| compound | symmetry | case | method | remark | result |
|---|---|---|---|---|---|
| ScSbSeTe2 | - | ultrathin sheet | DFT-r2SCAN | - | ionization energy 5.17 eV |
| tetradymite-type Sb2SeTe2 | - | +0.75% shear, axes [11-20] and [0001] | PBE+D3(BJ) | - | energy relative to the unstrained cell 0.165 meV/atom; shear stress 0.239 GPa |
| GdNi2Ga10 | Cmcm | - | PBE+U | - | lattice constant a 8.974 Å; lattice constant b 10.07 Å; lattice constant c 9.646 Å |
| Sc2GeSiO7 | Cm | biaxially strained by +0.8% in the (001) plane | DFT-PBEsol | - | energy relative to the unstrained cell 0.837 meV/atom; mean in-plane stress, positive in tension 1.453 GPa |
| FeTeS | Pmn21 | +6.75% shear, axes [001] and [100] | DFT-PBE | - | energy relative to the unstrained cell 16.46 meV/atom; shear stress 4.402 GPa |
| Cs2InSbBr6 | Fm-3m | -2% biaxial strain in the (111) plane | PET-OMat-S (machine-learned potential) | - | energy relative to the unstrained cell 0.905 meV/atom; mean in-plane stress, positive in tension -0.196 GPa |
| ordered Ge0.5Si2.5N4 | Pm | under uniaxial strain of +1.6% in the [100] direction | HSE06@PBE | - | calculated band gap 5.41 eV |
| CoAg2Al | P3m1 | - | DFT (LDA) | doubtful | largest spin moment on one atom 1.162 μB |